Q: What does HSE06+D3(BJ) give for bismuth selenide chloride (P2<sub>1</sub>/m)?
A: The isotropic shear modulus μ (Hill approximation) is 13.71 GPa, the E<sub>VRH</sub> is 35.02 GPa and the ν<sub>H</sub> is 0.277.

Task: estimate the DFT-PBEsol result for a neutral selenium vacancy (Vac<sub>Se</sub>) (next to 1 V and 2 W) in a sheet of WMoVSe<sub>6</sub> (tungsten molybdenum vanadium selenide) (27-atom cell) (remark: doubtful).
Answer: IP 5.23 eV

Q: What does DFT-r2SCAN give for Ca<sub>2</sub>MnO<sub>3</sub> (calcium manganese oxide) (Immm)?
A: The unit-cell edge length a is 3.298 Å, the b-axis length is 4.710 Å, the lattice parameter c is 9.846 Å, the density is 3.976 g/cm³, the average nearest-neighbor distance is 2.289 Å and the average distance from Mn to its 6 nearest neighbors is 2.293 Å.

Task: estimate the DFT (LDA) result for a neutral gallium vacancy (V<sub>Ga</sub>) (site 7 of 7) in Ga<sub>7</sub>P<sub>4</sub>As<sub>2</sub>Sb (Cm) (42-atom cell) (remark: doubtful).
Answer: total magnetic moment per cell 0.230 μB and maximum local spin moment 0.072 μB